Calculated properties

Calculations on NaReO4 in I41/a (+3.6% biaxial strain in the (001) plane, other dimensions held) with DFT-PBEsol (remark: without LO-TO splitting) yield a top optical phonon of 959 cm⁻¹. Calculations on ordered Sn0.1Si0.9 in I-4m2, no. 119 (+1% uniaxial strain along [001], other dimensions held) with DFT-PBEsol (remark: without LO-TO splitting) yield a top optical phonon of 486 cm⁻¹.